Calculated properties

[r2SCAN] PbZn4Te5 (R-3m), at 4 GPa: calculated bandgap = 0.00 eV
[r²SCAN+D3(BJ)-ATM] C7H3F2N (P21/m), at 6 GPa: calculated bandgap = 3.16 eV
[r2SCAN] K2BaPtO4 (I-4m2), +2% biaxial strain in the (001) plane, other dimensions held: calculated bandgap = 0.00 eV
[HSE06] tellurium (P3121): calculated bandgap = 0.97 eV [experimental value: band gap 0.32 eV (298 K)]
[r²SCAN0] Bi2Ge3O9 (P63/m): calculated bandgap = 5.49 eV
[HSE06] FeNi5Au2N2 (I4/mmm): calculated bandgap = 0.00 eV
[PBEsol] CoCu6Al7 (P2/m), -1.5% biaxial strain in the (001) plane: calculated bandgap = 0.00 eV
[MGGAC] Sn3Br4I2 (P-3m1), +2% biaxial strain in the (0001) plane, other dimensions held: calculated bandgap = 2.39 eV
[HSE06] MnNi5Ga6 (Immm), +2% biaxial strain in the (001) plane, other dimensions held (remark: not the ground state; doubtful: it relaxed to a cell whose proportions differ from the given one's by over 8%): calculated bandgap = 0.00 eV
[PBEsol0] PbSrTi2O6 (P4/mmm), at 6 GPa: calculated bandgap = 3.91 eV [experimental value: Pb0.5Sr0.5TiO3 (alloy): optical gap 3.55 eV (film)]
[PBEsol0] InCu7O4 (C2/m): calculated bandgap = 1.83 eV
[r2SCAN] KMgBiF6 (P312), at 3 GPa: calculated bandgap = 4.68 eV